Simulation summary

KSbO3-type Ru$_3$Bi$_3$O$_{11}$ by r²SCAN+DMFT at 600 K, paramagnetic, with an assumed rate for phonons → resistivity at 600 K by DMFT 496 μΩ cm
half-Heusler CoVSb by r²SCAN+DMFT at 600 K with a fixed double counting, paramagnetic, with an assumed rate for phonons → resistivity at 600 K by DMFT 203 μΩ cm, Seebeck coefficient at 600 K by DMFT -47.8 μV/K
Co$_{16}$Hf$_6$Ge$_7$ (No. 225), double counting: fixed, bands: r2scan, kelvin: 600 by r²SCAN+DMFT at 600 K with a fixed double counting, paramagnetic, with an assumed rate for phonons (remark: with mostly assumed scattering) → resistivity at 600 K by DMFT 155 μΩ cm, paramagnet's Seebeck coefficient at 600 K by DMFT 10 μV/K
FeCoB2 (P21/m) by r²SCAN+DMFT at 600 K with a fixed double counting, paramagnetic, with an assumed rate for phonons (remark: with mostly assumed scattering) → resistivity at 600 K by DMFT 121 μΩ cm